N12-SX run on YPtAg2 in I4/mmm, neutral Ag vacancy, 36-atom cell finished: average DOS within approximately ±0.4 eV of the Fermi level = 0.249 states/eV per atom
SG4 run on RhAuCu2 in P4/mmm, tetragonal, neutral point defect V(Au), 32-atom cell, from the pure elements (remark: doubtful: it includes the strain energy of another functional's geometry) finished: energy of formation = 1.51 eV
OFR2 run on Pt3Pd3Ge2Si in P3, trigonal, neutral point defect V(Ge) (3-fold site), 27-atom cell finished: average DOS within approximately ±0.4 eV of the Fermi level = 0.363 states/eV per atom
r2SCAN meta-GGA run on B8 aluminium arsenide, point defect S(As), 8.33% S finished: cell parameter a = 3.731 Å, lattice parameter c = 5.954 Å, mean dopant-site bond length (CN = 6) = 2.638 Å, ΔV_atom/V_atom = -0.629 %
GAM run on Ta3WMo2 (110) in P4/mmm, tetragonal, 6.8 Å film finished: E_vac − E_F = 4.57 eV
HSE06 hybrid DFT run on Na2CdSiSe2S2 in C2, monoclinic finished: formation energy = -0.93 eV atom⁻¹
r2SCAN meta-GGA run on ordered Ga0.5Al0.5N in P3m1, trigonal, point defect Si(N) (site 7 of 8), 4.17% Si (remark: doubtful: the moment doesn't fit the electron count, so bands are partly filled on this k-mesh) finished: net spin magnetisation per cell = 0.750 Bohr magnetons, largest on-site spin moment = 0.144 Bohr magnetons
rVV10 run on Hf3ZrSe5Te3 in Cm finished: bulk modulus B = 30 GPa
DFT (PBEsol) run on CoCu7 (010) in P21/m, monoclinic, 6.2 Å film finished: net magnetization = 0.18 Bohr magnetons per atom
DFT (PBEsol) run on Zr2PdZn2 in P4/mbm, (100) surface, 10.0 Å film finished: surface energy γ = 1.79 J/m^2
r2SCAN+D3(BJ) run on Zn2In2S5 in R3m, rhombohedral, point defect Ga(Zn) (site 1 of 2), 1 in 8 finished: substitution energy E_sub = 1.54 eV
DFT (PBEsol) run on Ca4AuAgN2 in Amm2, (010) surface, 8.8 Å film finished: surface energy γ = 1.14 J/m^2
r2SCAN meta-GGA run on CsKO (001) in C2/m, monoclinic, 13.5 Å film finished: ionization potential (IP) = 1.78 eV
AM05 run on SrSn2O3 in Cmcm, orthorhombic (remark: doubtful: it includes the strain energy of another functional's geometry) finished: formation energy = -1.81 eV atom⁻¹
HSE06 hybrid DFT run on ordered Cd0.5Zn0.5O (100) in Pna21, orthorhombic, 14.7 Å film finished: theoretical min. direct gap = 1.685 eV
DFT (PBEsol) run on Mn2FeAl in P4mm, tetragonal, point defect Cr(Mn) (next to 4 Al and 8 Mn), 1 in 16 (remark: doubtful) finished: average DOS within approximately ±0.4 eV of the Fermi level = 0.960 states/eV per atom, spin polarisation of the electronic states near the Fermi level = 1.80 %, net spin magnetisation per cell = 11.74 Bohr magnetons, largest on-site spin moment = 1.663 Bohr magnetons
DFT (PBEsol) run on ordered Ta0.5Nb0.5W2 in P-1, triclinic finished: average DOS within approximately ±0.4 eV of the Fermi level = 0.453 states/eV per atom, G_H = 125.7 GPa, E_VRH = 327.8 GPa, frequency of the highest optical mode at Γ in the computed cell = 257.5 cm-1, energy relative to the composition-weighted average of TaW2 and NbW2 in their Cmcm forms = 0.409 meV atom⁻¹, isotropic Poisson ratio (VRH) = 0.304
DFT (PBEsol) run on BaZnGa in P63/mmc, (11-20) surface, 10.9 Å film finished: average DOS within approximately ±0.2 eV of the Fermi level = 0.937 states/eV per atom
r2SCAN meta-GGA run on zinc orthosilicate in I-42d, tetragonal, point defect W(Si), 1 in 4 finished: net spin magnetisation per cell = 1.926 Bohr magnetons
HSE06 hybrid DFT run on Zr2CuTe4 in I41/amd, tetragonal, point defect Zn(Cu), 1 in 4 (remark: doubtful: the cells may differ in a second way, such as a distortion that only some of them made, so their differences needn't come from the stated change) finished: average DOS within approximately ±0.4 eV of the Fermi level = 0.314 states/eV per atom
PBEsol+DMFT run on full-Heusler TiMn2Ge (110), 6.1 Å film finished: max. long-lived d moment (PM state) = 2.018 Bohr magnetons, largest unscreened (instantaneous) d-shell local moment = 2.686 Bohr magnetons
MACE-MPA-0 (machine-learned potential) run on Fe13Ge3 in Pm-3m, cubic, point defect Os(Fe) (site 2 of 4), 1 in 26 finished: substitution energy E_sub = 0.65 eV
DFT (PBEsol) run on Ba2ThAg2Se5 (010) in C2/m, monoclinic, 6.5 Å film finished: ionization potential (IP) = 4.24 eV
DD-r2SCANH run on ordered Cd0.5Zn0.5S in Pmm2, orthorhombic, neutral point defect V(Cd) (site 2 of 2), 24-atom cell (remark: doubtful: the moment doesn't fit the electron count, so bands are partly filled on this k-mesh) finished: theoretical largest eigenvalue gap in the neighborhood of the Fermi level = 2.047 eV, theoretical occupied-unoccupied gap = 0.000 eV, net spin magnetisation per cell = 1.499 Bohr magnetons, largest on-site spin moment = 0.441 Bohr magnetons